Relaxed structures from a DFT study of these cases:
- F on N's site with added H near the interface of Si3N4 on the polar faces of GaN
- F on N's site near the interface of Si3N4 on the polar faces of GaN

They can include metastable forms and reference structures, such as a clean host or a free molecule. Learned potentials proposed many of the starting structures, and made any amorphous part.

A periodic cell (FGa75H22N145Si50, charge +1), relaxed in r2SCAN:
293
Lattice="11.4786 0 0 -0.4415 11.4701 0 -0.2932 -0.2245 23.9293" pbc="T T T"
H 7.239 10.205 0.037
N 10.147 1.24 0.437
N 0.022 6.638 0.543
N 9.174 4.419 0.688
N 1.673 0.445 0.817
N 6.984 1.979 0.794
N 3.831 2.73 0.829
N 0.758 3.578 0.833
N 6.117 5.002 0.778
N 2.134 8.861 0.778
N 10.516 9.643 0.761
N 4.294 11.118 0.751
N 3.067 5.794 0.906
N 5.25 8.092 0.899
N 8.272 7.377 0.954
N 7.398 10.385 1.02
Ga 8.731 2.51 1.235
Ga 0.391 1.687 1.339
Ga 10.115 7.851 1.334
Ga 0.821 10.194 1.344
Ga 9.21 10.975 1.299
Ga 6.522 0.276 1.414
Ga 3.36 0.915 1.427
Ga 5.682 3.184 1.399
Ga 10.943 4.885 1.408
Ga 1.773 7.043 1.353
Ga 3.883 9.36 1.42
Ga 2.579 4.095 1.461
Ga 7.835 5.571 1.463
Ga 4.753 6.296 1.463
Ga 6.951 8.614 1.631
N 0.344 1.751 3.319
N 8.79 2.513 3.258
N 10.958 4.839 3.332
N 1.681 7.1 3.346
N 10.089 7.855 3.302
N 3.827 9.441 3.309
N 0.777 10.144 3.324
N 9.199 10.943 3.287
N 6.526 0.205 3.377
N 3.452 0.983 3.378
N 5.647 3.277 3.366
N 2.563 4.021 3.414
N 7.865 5.557 3.394
N 4.814 6.386 3.464
N 6.935 8.613 3.543
Ga 7.009 1.998 3.93
Ga 1.671 0.459 3.953
Ga 10.082 1.241 3.965
Ga 3.894 2.748 4.013
Ga 0.792 3.514 3.971
Ga 9.206 4.269 3.969
Ga 6.09 5.047 4.021
Ga 3.025 5.828 3.961
Ga -0.063 6.608 3.992
Ga 8.333 7.347 4.011
Ga 2.086 8.891 3.971
Ga 10.513 9.657 3.954
Ga 7.438 10.432 3.989
Ga 4.322 11.191 4.003
Ga 5.083 8.223 4.214
N 1.69 0.457 5.937
N 10.104 1.224 5.937
N 7.042 1.932 5.911
N 0.8 3.492 5.936
N 9.231 4.259 5.927
N -0.024 6.557 5.946
N 2.095 8.882 5.929
N 10.537 9.651 5.925
N 3.905 2.737 5.977
N 6.157 4.909 5.974
N 3.02 5.776 5.97
N 8.451 7.314 5.952
N 7.485 10.414 5.953
N 4.341 11.197 5.956
Ga 3.971 9.304 6.357
Ga 6.558 0.173 6.58
Ga 3.444 0.949 6.6
Ga 0.383 1.715 6.598
Ga 8.776 2.479 6.573
Ga 5.705 3.135 6.577
Ga 2.546 3.969 6.573
Ga 10.99 4.778 6.574
Ga 7.914 5.538 6.551
Ga 1.731 7.103 6.554
F 5.866 7.44 6.561
Ga 10.191 7.868 6.581
Ga 0.822 10.157 6.599
Ga 9.257 10.933 6.602
Ga 4.741 5.938 6.693
Ga 7.32 8.673 6.662
N 3.95 9.306 8.411
N 6.578 0.167 8.546
N 8.782 2.48 8.534
N 5.7 3.201 8.539
N 2.571 3.961 8.547
N 11.037 4.776 8.537
N 7.97 5.554 8.49
N 1.69 7.099 8.506
N 10.131 7.916 8.538
N 3.47 0.949 8.561
N 0.402 1.691 8.578
N 4.973 6.248 8.603
N 7.096 8.657 8.56
N 0.853 10.133 8.575
N 9.254 10.905 8.565
Ga 9.264 4.269 9.129
Ga -0.095 6.608 9.138
Ga 8.386 7.34 9.147
Ga 5.315 8.137 9.097
Ga 4.343 11.096 9.116
Ga 10.106 1.21 9.201
Ga 7.024 1.936 9.19
Ga 3.933 2.717 9.225
Ga 0.81 3.44 9.247
Ga 6.318 4.904 9.185
Ga 2.197 8.863 9.175
Ga 7.497 10.423 9.221
Ga 1.735 0.421 9.271
Ga 2.605 5.681 9.288
Ga 10.586 9.682 9.287
H 4.44 5.942 9.413
N 8.376 7.359 11.048
N 5.273 8.029 11.036
N 10.086 1.23 11.138
N 9.226 4.326 11.05
N 6.178 4.96 11.114
N 3.01 5.78 11.141
N -0.036 6.62 11.054
N 2.179 8.82 11.145
N 4.304 11.065 11.069
N 1.738 0.414 11.245
N 7.017 1.944 11.154
N 3.921 2.742 11.17
N 0.847 3.508 11.238
N 7.459 10.389 11.174
N 10.582 9.734 11.316
Ga 6.489 0.14 11.714
Ga 8.798 2.551 11.706
Ga 10.983 4.854 11.67
Ga 7.908 5.61 11.738
Ga 4.835 6.243 11.707
Ga 10.118 7.896 11.745
Ga 7.024 8.576 11.7
Ga 3.961 9.266 11.735
Ga 3.512 0.931 11.846
Ga 5.692 3.191 11.793
Ga 1.684 7.067 11.834
Ga 0.374 1.685 11.86
Ga 2.621 4.007 11.949
Ga 9.154 10.992 11.896
Ga 0.961 10.095 12.001
H 3.739 1.081 13.418
H 0.241 1.498 13.395
N 6.115 -0.003 13.544
N 8.965 2.946 13.551
N 10.813 5.195 13.592
N 8.099 5.768 13.643
N 5.024 6.097 13.588
N 10.014 7.815 13.633
N 6.998 8.27 13.582
N 1.417 7.127 13.738
N 4.079 8.676 13.724
N 2.962 4.276 13.799
N 9.049 -0.017 13.934
N 5.594 3.127 13.865
N 1.584 9.813 13.945
H 0.001 4.53 14.021
H 6.565 3.38 14.091
Si 9.168 4.565 14.094
H 4.286 9.615 14.102
Si 8.416 7.416 14.156
Si 5.511 7.607 14.193
Si -0.203 6.833 14.276
Si 4.569 4.644 14.358
H 0.465 2.648 14.465
Si 2.403 8.339 14.48
H 9.344 10.959 14.496
Si 5.626 1.323 14.59
Si 6.977 11.165 14.614
Si 8.858 1.707 14.714
N 0.563 3.397 15.153
Si 0.909 10.595 15.243
N 7.279 1.365 15.276
Si 2.185 3.905 15.274
N 1.537 0.802 15.496
N 10.685 10.641 15.669
N 3.384 2.739 15.84
N 9.216 4.318 15.757
N 4.672 0.46 15.9
N 10.116 1.831 15.908
N 5.706 7.645 15.899
N 8.48 7.858 15.855
N 6.601 10.168 15.921
N -0.377 6.787 16.017
N 4.72 4.837 16.081
Si 10.629 3.453 16.185
N 2.822 8.042 16.159
Si -0.085 0.799 16.281
Si 3.033 1.178 16.276
H 9.051 5.106 16.371
N 1.961 5.26 16.391
Si 7.05 8.585 16.444
Si 9.815 7.583 16.902
Si 4.389 7.928 16.898
N 1.302 10.021 16.882
Si 5.286 10.864 16.92
Si 4.549 3.345 16.981
H 6.442 2.072 17.068
Si 3.456 5.4 17.198
Si 0.51 5.751 17.16
Si -0.35 10.192 17.294
N 4.26 9.577 17.524
N 11.088 4.21 17.619
Si 2.523 9.168 17.602
N 5.709 2.368 17.717
H 6.819 6.044 17.839
N 2.597 1.36 17.919
N 10.312 8.915 17.938
N -0.13 0.311 17.999
N 9.404 6.433 18.09
N 4.073 6.702 18.097
N 6.864 0.124 18.167
N 3.502 4.008 18.189
N 7.094 8.768 18.152
H 2.055 0.619 18.337
N 0.611 6.75 18.59
H 8.744 2.143 18.658
Si 7.932 5.992 18.8
Si 2.674 2.74 18.93
Si 7.381 10.363 18.879
N 9.654 2.207 19.108
Si 10.069 3.889 19.059
Si 5.923 1.281 19.151
N 8.362 4.428 19.345
N 2.112 8.855 19.33
Si 10.371 0.686 19.413
Si 10.571 6.516 19.378
N 8.987 10.675 19.497
Si 10.116 9.3 19.643
Si 6.507 8.13 19.721
Si 4.284 6.282 19.826
N 4.981 -0.057 19.94
Si 1.611 7.274 19.943
N 1.301 3.036 19.959
N 3.818 2.312 20.11
N 10.934 4.982 20.081
N 5.433 4.909 20.165
N 7.502 6.865 20.25
N 2.572 5.867 20.271
N 9.9 7.777 20.32
N 4.898 7.93 20.269
N 6.646 9.76 20.314
N 6.405 2.48 20.372
Si 7.118 4.045 20.443
N 2.143 0.33 20.495
Si 1.132 4.661 20.614
N -0.022 9.894 20.595
Si 1.722 10.075 20.575
Si 3.777 0.752 20.781
Si 4.899 3.376 20.755
Si 4.784 9.744 20.796
Si 1.131 1.606 21.048
N 10.99 0.945 21.131
H -0.383 10.705 21.114
Si 8.693 7.382 21.476
H 0.169 8.242 21.52
N 0.707 7.376 21.562
N 3.14 9.89 21.664
Si 7.258 10.108 21.917
N 8.361 0.297 22.137
N 7.355 4.316 22.183
N 0.779 4.841 22.325
N 8.201 8.757 22.326
N 4.513 3.654 22.412
N 9.544 6.037 22.366
N 5.53 10.162 22.396
H 7.557 0.842 22.472
N 4.078 0.959 22.456
Si 9.8 1.269 22.49
N 1.672 2.312 22.532
N 10.116 3.046 22.52
H 5.489 6.141 22.569
Si -0.165 6.246 22.646
Si 8.962 4.409 22.839
Si 4.051 10.849 22.938
Si 3.424 2.421 23.036
Si 0.378 3.362 23.038
Si 5.776 4.743 22.951
H 1.873 8.611 23.684
H 10.132 9.395 23.67
H 5.038 7.887 23.81
H 7.9 7.329 23.876

A periodic cell (FGa75H22N145Si50, charge +3), relaxed in HSE06:
293
Lattice="11.4786 0 0 -0.4415 11.4701 0 -0.2932 -0.2245 23.9293" pbc="T T T"
H 7.235 10.368 0.013
N 10.154 1.245 0.439
N -0.002 6.638 0.498
N 9.186 4.408 0.667
N 6.148 4.982 0.715
N 6.993 1.985 0.821
N 3.846 2.718 0.799
N 0.738 3.57 0.802
N 2.164 8.914 0.766
N 10.531 9.652 0.777
N 4.305 11.115 0.767
N 1.68 0.462 0.865
N 8.3 7.365 0.912
N 5.272 8.132 0.852
N 7.417 10.436 1.004
Ga 8.744 2.508 1.229
N 3.042 5.803 1.174
Ga 4.856 6.297 1.249
Ga 1.687 7.133 1.241
Ga 0.379 1.691 1.347
Ga 10.121 7.859 1.325
Ga 9.231 10.999 1.297
Ga 6.523 0.295 1.434
Ga 3.376 0.914 1.432
Ga 5.688 3.186 1.381
Ga 2.532 3.972 1.384
Ga 10.94 4.885 1.39
Ga 7.862 5.563 1.429
Ga 3.899 9.384 1.447
Ga 0.82 10.219 1.373
Ga 7.033 8.652 1.513
Ga 3.018 5.846 3.18
N 0.351 1.766 3.334
N 8.796 2.52 3.263
N 10.971 4.849 3.321
N 4.868 6.344 3.325
N 1.641 7.162 3.278
N 10.1 7.861 3.3
N 9.219 10.954 3.29
N 6.528 0.21 3.398
N 3.474 0.97 3.397
N 5.644 3.282 3.356
N 2.558 3.993 3.369
N 7.877 5.56 3.363
N 3.897 9.382 3.401
N 0.81 10.146 3.355
N 7.009 8.635 3.456
Ga 5.235 8.112 3.802
Ga 7.015 2.015 3.935
Ga 1.675 0.477 3.97
Ga 10.09 1.257 3.981
Ga 3.899 2.757 4.021
Ga 0.795 3.529 3.995
Ga 9.217 4.275 3.968
Ga 6.116 5.031 3.991
Ga -0.061 6.611 3.997
Ga 8.361 7.335 3.989
Ga 2.099 8.884 4.002
Ga 10.523 9.663 3.96
Ga 7.463 10.464 3.983
Ga 4.343 11.194 4.036
H 3.008 5.668 5.175
N 10.09 1.238 5.946
N 7.009 1.988 5.917
N 9.217 4.285 5.924
N 6.128 5.037 5.942
N -0.054 6.584 5.949
N 8.348 7.34 5.94
F 5.21 8.067 5.95
N 10.514 9.65 5.927
N 7.452 10.433 5.943
N 1.687 0.465 5.954
N 3.9 2.763 5.978
N 0.806 3.516 5.953
N 2.117 8.871 5.956
N 4.347 11.169 5.985
N 3.01 5.793 6.173
Ga 6.564 0.225 6.62
Ga 3.43 0.997 6.633
Ga 0.368 1.735 6.633
Ga 8.764 2.503 6.591
Ga 5.685 3.211 6.605
Ga 10.977 4.789 6.606
Ga 7.905 5.546 6.583
Ga 10.136 7.876 6.609
Ga 0.766 10.179 6.63
Ga 9.238 10.949 6.62
Ga 2.531 3.935 6.695
Ga 4.788 6.061 6.744
Ga 1.662 7.121 6.66
Ga 7.266 8.708 6.662
Ga 3.698 9.56 6.707
N 8.758 2.499 8.535
N 5.665 3.243 8.544
N 10.996 4.791 8.546
N 7.879 5.564 8.504
N 10.106 7.904 8.548
N 6.994 8.628 8.516
N 6.547 0.197 8.563
N 3.449 0.964 8.576
N 0.387 1.728 8.595
N 2.574 4.005 8.611
N 4.798 6.289 8.59
N 1.711 7.095 8.569
N 3.891 9.356 8.556
N 0.816 10.146 8.587
N 9.211 10.908 8.567
Ga 9.212 4.295 9.15
Ga 10.085 1.23 9.214
Ga 6.999 1.985 9.212
Ga 6.157 4.995 9.22
Ga -0.067 6.595 9.176
Ga 8.347 7.337 9.158
Ga 5.237 8.09 9.173
Ga 7.448 10.421 9.23
Ga 4.327 11.162 9.22
Ga 1.702 0.444 9.302
Ga 3.905 2.741 9.264
Ga 0.818 3.504 9.288
Ga 2.988 5.794 9.259
Ga 2.112 8.861 9.277
Ga 10.542 9.683 9.314
N 8.342 7.375 11.049
N 10.06 1.24 11.141
N 9.2 4.34 11.06
N 6.145 4.976 11.138
N -0.062 6.631 11.077
N 5.246 8.047 11.082
N 4.282 11.086 11.13
N 6.994 1.962 11.162
N 3.903 2.748 11.195
N 3.006 5.801 11.172
N 2.15 8.831 11.2
N 7.429 10.393 11.171
N 1.713 0.42 11.259
N 0.825 3.523 11.26
N 10.551 9.741 11.324
Ga 6.478 0.162 11.745
Ga 8.777 2.564 11.719
Ga 10.958 4.863 11.689
Ga 4.8 6.247 11.738
Ga 7 8.585 11.732
Ga 5.669 3.205 11.821
Ga 7.878 5.619 11.751
Ga 10.092 7.897 11.759
Ga 3.934 9.279 11.791
Ga 3.478 0.953 11.893
Ga 0.35 1.701 11.868
Ga 1.671 7.049 11.85
Ga 9.128 11.005 11.906
Ga 2.606 4.042 11.957
Ga 0.929 10.103 12.041
H 0.211 1.486 13.404
H 3.684 1.084 13.463
N 6.114 0.018 13.568
N 8.95 2.947 13.561
N 10.799 5.192 13.605
N 8.09 5.767 13.649
N 5.023 6.088 13.617
N 9.997 7.811 13.642
N 6.985 8.267 13.604
N 2.959 4.274 13.814
N 1.399 7.126 13.754
N 4.063 8.672 13.752
N 9.039 -0.012 13.94
N 5.587 3.12 13.89
H -0.014 4.529 14.034
N 1.569 9.809 13.961
H 6.556 3.377 14.112
Si 9.159 4.566 14.103
Si 8.404 7.409 14.169
Si 5.5 7.595 14.213
H 4.269 9.599 14.152
Si -0.219 6.829 14.283
Si 4.559 4.637 14.381
H 0.464 2.645 14.479
Si 2.383 8.331 14.497
H 9.335 10.968 14.499
Si 5.635 1.336 14.623
Si 6.973 11.172 14.635
Si 8.856 1.714 14.728
N 0.562 3.396 15.162
N 7.283 1.365 15.307
Si 2.184 3.903 15.286
Si 0.904 10.595 15.259
N 1.534 0.8 15.51
N 10.681 10.643 15.677
N 9.212 4.312 15.763
N 4.672 0.463 15.913
N 10.118 1.831 15.915
N 3.38 2.737 15.855
N 5.698 7.637 15.916
N 8.472 7.85 15.866
N 6.594 10.162 15.93
N -0.387 6.778 16.023
N 4.713 4.826 16.104
Si 10.627 3.453 16.185
N 2.811 8.037 16.177
Si -0.084 0.797 16.287
Si 3.032 1.174 16.283
H 9.047 5.094 16.381
N 1.956 5.249 16.41
Si 7.042 8.579 16.446
Si 9.81 7.576 16.904
Si 4.382 7.923 16.909
N 1.294 10.021 16.893
Si 5.279 10.855 16.923
Si 4.542 3.334 16.996
H 6.428 2.051 17.076
Si 3.449 5.388 17.211
Si 0.499 5.743 17.16
Si -0.358 10.187 17.296
N 4.252 9.571 17.529
N 11.08 4.208 17.623
Si 2.518 9.163 17.599
N 5.695 2.345 17.727
H 6.811 6.041 17.839
N 2.595 1.348 17.927
N 10.31 8.905 17.941
N -0.135 0.302 18.006
N 9.404 6.424 18.093
N 4.065 6.694 18.107
N 6.856 0.107 18.174
N 3.507 3.999 18.215
N 7.088 8.758 18.157
H 2.037 0.61 18.328
H 8.764 2.137 18.642
N 0.607 6.739 18.592
Si 7.932 5.984 18.791
Si 2.67 2.723 18.932
Si 7.377 10.349 18.879
Si 5.918 1.257 19.145
N 9.656 2.201 19.124
Si 10.072 3.883 19.054
N 8.363 4.418 19.332
N 2.117 8.842 19.334
Si 10.367 0.674 19.409
Si 10.569 6.51 19.374
N 8.983 10.662 19.503
Si 10.115 9.291 19.637
Si 6.502 8.114 19.711
Si 4.279 6.274 19.82
Si 1.611 7.262 19.926
N 4.986 -0.081 19.953
N 1.297 3.025 19.961
N 3.798 2.29 20.13
N 10.936 4.976 20.088
N 5.436 4.899 20.187
N 7.494 6.848 20.245
N 2.57 5.856 20.277
N 9.896 7.769 20.322
N 4.897 7.917 20.275
N 6.643 9.742 20.318
N 6.393 2.465 20.362
Si 7.114 4.026 20.41
N 2.143 0.308 20.5
Si 1.139 4.657 20.596
N -0.022 9.877 20.598
Si 1.719 10.054 20.57
Si 4.894 3.356 20.734
Si 3.776 0.723 20.779
Si 4.786 9.724 20.793
Si 1.135 1.591 21.034
N 10.995 0.928 21.134
H -0.379 10.691 21.11
N 0.698 7.361 21.546
Si 8.681 7.366 21.454
H 0.159 8.226 21.494
N 3.142 9.873 21.675
Si 7.267 10.072 21.908
N 8.374 0.262 22.15
N 7.369 4.283 22.154
N 0.789 4.832 22.323
N 9.53 6.013 22.346
N 8.19 8.718 22.343
H 7.56 0.823 22.419
N 4.511 3.637 22.4
N 5.536 10.128 22.41
N 4.083 0.932 22.459
Si 9.807 1.248 22.469
N 1.673 2.296 22.528
N 10.116 3.026 22.508
H 5.485 6.122 22.558
Si -0.192 6.226 22.582
Si 8.969 4.388 22.808
Si 5.804 4.71 22.872
Si 4.059 10.827 22.928
Si 3.429 2.395 22.995
Si 0.364 3.344 22.999
H 1.933 8.747 23.676
H 10.165 9.41 23.687
H 7.966 7.313 23.829
H 5.047 8.044 23.768

A periodic cell (FGa75H22N145Si50, charge +2, net moment 1 μB), relaxed in HSE06:
293
Lattice="11.4786 0 0 -0.4415 11.4701 0 -0.2932 -0.2245 23.9293" pbc="T T T"
H 7.243 10.399 0.005
N 10.156 1.246 0.44
N 0.001 6.638 0.499
N 9.186 4.408 0.669
N 6.15 4.98 0.716
N 6.991 1.984 0.819
N 3.847 2.718 0.8
N 0.74 3.571 0.805
N 5.274 8.133 0.837
N 2.161 8.912 0.761
N 10.532 9.652 0.781
N 4.307 11.118 0.762
N 1.681 0.461 0.857
N 8.304 7.36 0.906
N 7.421 10.444 0.996
Ga 8.74 2.508 1.242
N 3.046 5.803 1.18
Ga 4.862 6.302 1.267
Ga 1.69 7.132 1.254
Ga 10.122 7.859 1.334
Ga 9.234 10.999 1.309
Ga 6.524 0.295 1.448
Ga 3.375 0.913 1.44
Ga 0.382 1.69 1.356
Ga 5.689 3.186 1.395
Ga 2.536 3.975 1.396
Ga 10.941 4.884 1.399
Ga 7.861 5.563 1.441
Ga 3.9 9.382 1.441
Ga 0.823 10.219 1.379
Ga 7.036 8.655 1.499
Ga 3.028 5.849 3.199
N 0.352 1.767 3.336
N 8.794 2.52 3.268
N 10.971 4.849 3.326
N 4.88 6.351 3.317
N 1.643 7.161 3.281
N 10.104 7.861 3.302
N 9.224 10.957 3.293
N 6.528 0.208 3.406
N 3.471 0.973 3.397
N 5.643 3.282 3.36
N 2.559 3.994 3.372
N 7.875 5.559 3.367
N 7.023 8.639 3.424
N 3.893 9.389 3.376
N 0.811 10.146 3.356
Ga 5.243 8.126 3.826
Ga 1.676 0.476 3.981
Ga 10.091 1.258 3.99
Ga 7.011 2.015 3.953
Ga 3.899 2.757 4.035
Ga 0.797 3.529 4.008
Ga 9.214 4.277 3.98
Ga 6.112 5.033 4.022
Ga -0.058 6.611 4.008
Ga 8.356 7.339 3.991
Ga 2.108 8.886 4.005
Ga 10.526 9.662 3.969
Ga 7.467 10.458 3.997
Ga 4.338 11.192 4.05
H 3.013 5.667 5.196
F 5.356 8.675 5.76
N 7.007 1.984 5.926
N 9.217 4.287 5.931
N 8.347 7.341 5.939
N 10.521 9.65 5.932
N 1.681 0.464 5.96
N 10.094 1.243 5.952
N 3.891 2.76 5.985
N 0.803 3.511 5.96
N 6.124 4.997 5.958
N -0.053 6.586 5.955
N 2.123 8.872 5.957
N 7.485 10.449 5.954
N 4.325 11.208 5.997
N 2.997 5.762 6.198
Ga 6.563 0.22 6.612
Ga 3.426 1.001 6.64
Ga 0.367 1.736 6.637
Ga 8.759 2.503 6.593
Ga 5.673 3.218 6.614
Ga 10.978 4.79 6.607
Ga 7.882 5.545 6.579
Ga 10.127 7.875 6.608
Ga 7.215 8.7 6.643
Ga 0.778 10.171 6.63
Ga 9.242 10.949 6.622
Ga 2.538 3.941 6.702
Ga 4.825 6.223 6.704
Ga 1.682 7.111 6.657
Ga 3.74 9.54 6.688
N 8.756 2.494 8.54
N 7.875 5.558 8.507
N 10.103 7.899 8.55
N 6.993 8.624 8.52
N 6.547 0.187 8.564
N 3.443 0.958 8.587
N 0.383 1.721 8.602
N 5.662 3.223 8.557
N 2.565 3.989 8.624
N 10.993 4.786 8.552
N 4.787 6.251 8.624
N 1.71 7.088 8.573
N 3.892 9.351 8.557
N 0.816 10.141 8.591
N 9.213 10.904 8.574
Ga 9.206 4.293 9.146
Ga 8.339 7.334 9.148
Ga 10.082 1.225 9.214
Ga 6.996 1.974 9.209
Ga 6.143 4.985 9.21
Ga -0.066 6.592 9.171
Ga 5.231 8.061 9.156
Ga 7.445 10.408 9.22
Ga 4.325 11.15 9.213
Ga 1.701 0.438 9.303
Ga 3.902 2.733 9.267
Ga 0.814 3.498 9.288
Ga 2.994 5.781 9.252
Ga 2.118 8.854 9.266
Ga 10.542 9.676 9.306
N 8.34 7.369 11.047
N 10.059 1.235 11.145
N 9.198 4.334 11.062
N 6.147 4.965 11.142
N -0.065 6.626 11.078
N 5.245 8.04 11.081
N 4.28 11.081 11.13
N 6.994 1.952 11.166
N 3.9 2.742 11.204
N 2.998 5.793 11.177
N 2.147 8.826 11.198
N 7.428 10.386 11.171
N 1.712 0.416 11.268
N 0.821 3.516 11.267
N 10.551 9.735 11.324
Ga 6.477 0.153 11.739
Ga 8.774 2.558 11.716
Ga 10.956 4.859 11.683
Ga 7.874 5.612 11.744
Ga 4.798 6.238 11.725
Ga 6.996 8.578 11.723
Ga 5.67 3.199 11.815
Ga 1.67 7.043 11.844
Ga 10.088 7.891 11.753
Ga 3.934 9.271 11.778
Ga 3.481 0.947 11.893
Ga 0.347 1.696 11.87
Ga 9.126 10.997 11.893
Ga 2.602 4.038 11.953
Ga 0.927 10.097 12.033
H 0.203 1.485 13.408
H 3.705 1.082 13.467
N 6.112 0.009 13.566
N 8.948 2.943 13.562
N 10.797 5.189 13.605
N 8.088 5.763 13.649
N 5.02 6.083 13.614
N 9.994 7.808 13.641
N 6.983 8.263 13.603
N 2.955 4.268 13.816
N 1.396 7.123 13.754
N 4.06 8.665 13.751
N 9.034 -0.014 13.943
N 5.583 3.114 13.893
H -0.015 4.527 14.03
N 1.568 9.805 13.963
H 6.552 3.371 14.114
Si 9.157 4.562 14.1
H 4.268 9.595 14.144
Si 8.401 7.405 14.164
Si 5.497 7.59 14.207
Si -0.222 6.827 14.279
Si 4.556 4.634 14.376
H 0.46 2.643 14.476
Si 2.382 8.327 14.493
H 9.33 10.964 14.498
Si 5.626 1.329 14.613
Si 6.969 11.169 14.632
Si 8.85 1.708 14.726
N 0.56 3.39 15.165
N 7.276 1.361 15.304
Si 2.181 3.899 15.285
Si 0.903 10.591 15.258
N 1.532 0.796 15.512
N 10.68 10.639 15.679
N 9.21 4.31 15.762
N 4.668 0.458 15.913
N 10.113 1.827 15.917
N 3.376 2.733 15.858
N 5.696 7.634 15.913
N 8.47 7.846 15.864
N 6.592 10.16 15.93
N -0.388 6.776 16.022
N 4.709 4.823 16.102
Si 10.623 3.45 16.183
N 2.809 8.033 16.177
Si -0.087 0.795 16.286
Si 3.03 1.17 16.284
H 9.049 5.096 16.377
N 1.953 5.245 16.411
Si 7.039 8.575 16.442
Si 9.808 7.574 16.902
Si 4.38 7.92 16.906
N 1.294 10.019 16.896
Si 5.278 10.852 16.921
Si 4.539 3.332 16.993
H 6.421 2.044 17.069
Si 3.448 5.385 17.209
Si 0.496 5.741 17.158
Si -0.358 10.186 17.297
N 4.251 9.568 17.529
N 11.077 4.206 17.622
Si 2.517 9.159 17.598
N 5.694 2.343 17.723
H 6.811 6.039 17.837
N 2.592 1.345 17.928
N 10.309 8.903 17.94
N -0.136 0.301 18.006
N 9.404 6.423 18.092
N 4.064 6.691 18.106
N 6.856 0.106 18.172
N 3.505 3.997 18.214
N 7.088 8.756 18.154
H 2.031 0.61 18.329
H 8.769 2.134 18.632
N 0.607 6.737 18.591
Si 7.932 5.982 18.791
Si 2.67 2.722 18.932
Si 7.376 10.348 18.875
Si 5.917 1.258 19.143
N 9.655 2.199 19.124
Si 10.071 3.881 19.053
N 8.363 4.417 19.331
N 2.116 8.84 19.334
Si 10.367 0.673 19.412
Si 10.569 6.507 19.373
N 8.982 10.661 19.502
Si 10.114 9.289 19.636
Si 6.502 8.113 19.71
Si 4.28 6.272 19.818
N 4.984 -0.081 19.948
Si 1.61 7.259 19.927
N 1.298 3.024 19.961
N 3.801 2.288 20.125
N 10.935 4.974 20.086
N 5.437 4.897 20.18
N 7.495 6.847 20.244
N 2.57 5.855 20.276
N 9.898 7.767 20.32
N 4.898 7.916 20.273
N 6.642 9.741 20.314
N 6.393 2.465 20.358
Si 7.115 4.025 20.412
N 2.142 0.308 20.5
Si 1.137 4.655 20.598
N -0.022 9.877 20.595
Si 1.72 10.054 20.57
Si 4.895 3.356 20.734
Si 3.775 0.723 20.778
Si 4.786 9.726 20.791
Si 1.135 1.591 21.037
N 10.994 0.927 21.135
H -0.379 10.691 21.108
N 0.697 7.359 21.545
Si 8.683 7.364 21.453
H 0.158 8.224 21.493
N 3.143 9.877 21.671
Si 7.268 10.073 21.906
N 8.374 0.263 22.149
N 7.371 4.28 22.154
N 0.788 4.831 22.323
N 9.532 6.012 22.343
N 8.193 8.721 22.332
H 7.564 0.818 22.44
N 4.512 3.638 22.397
N 5.536 10.133 22.402
N 4.084 0.934 22.455
Si 9.808 1.248 22.481
N 1.675 2.297 22.527
N 10.118 3.026 22.508
H 5.494 6.116 22.552
Si -0.19 6.226 22.591
Si 8.97 4.386 22.814
Si 5.806 4.706 22.881
Si 4.061 10.831 22.931
Si 3.431 2.396 23
Si 0.366 3.344 23.005
H 1.922 8.74 23.671
H 10.166 9.411 23.69
H 7.977 7.29 23.822
H 5.042 8.033 23.753
